DFT (r2SCAN) run on Mo4Nb3Ta (Pmmm) finished: unit-cell parameter a = 3.216 Å, cell length b = 4.554 Å, lattice constant c = 9.105 Å
DFT (r2SCAN) run on HfB12 (hafnium dodecaboride) (Fm-3m), (001) facet, 7.3 Å film finished: density of states within about 0.2 eV of the Fermi energy = 0.203 states/eV per atom
DFT (r2SCAN) run on TiCo (Cmcm), (001) surface, 7.9 Å film finished: average distance from each atom to its closest neighbor = 2.412 Å, slab thickness between the outermost nuclei = 6.220 Å, minimum interatomic distance = 2.354 Å
hybrid DFT (HSE06) run on Au2Ni4Sn7 (C2/m), (100) facet, 19.7 Å film finished: calculated VBM–CBM gap = 0.00 eV
DFT (r2SCAN) run on YCo2Si2 (I4/mmm), (100) surface, 5.7 Å film finished: surface energy γ = 2.35 J/m2
hybrid DFT (HSE06) run on C8Ta5VW2 (Cm), neutral vacant C site (Va_{C}) (next to 2 Ta, 2 V and 2 W), 48-atom cell, from the pure elements (remark: doubtful: it includes the strain energy of another functional's geometry) finished: ΔE_f = -0.24 eV
PBEsol+DMFT run on Y3ScO6 (R-3), V substituting for Y, 1 in 12 finished: maximum PM-phase persistent d-shell moment = 1.965 μB, highest instantaneous on-site magnetic moment of the d electrons = 2.143 μB
DFT (PBEsol) run on As2HfMn (P-3m1) finished: density of states within about 0.4 eV of the Fermi energy = 0.505 states/eV per atom, spin polarisation near the Fermi level = -10.81 %, largest atomic spin magnetic moment = 3.168 μB
DFT (PBEsol) run on BiCu4In2Sn (Pmm2) finished: bulk modulus = 88 GPa
SOGGA run on CaNbB4 (P6/mmm), (11-20) surface, 4.6 Å film (remark: doubtful) finished: density of states within about 0.2 eV of the Fermi energy = 0.298 states/eV per atom
DFT (PBEsol) run on In4Pt (P4/nbm), (101) facet, 8.5 Å film finished: calculated VBM–CBM gap = 0.00 eV
hybrid DFT (HSE06) run on Heusler AlNbRu2, Al-site Ga (GaAl), 1 in 8 finished: density of states within about 0.4 eV of the Fermi energy = 0.025 states/eV per atom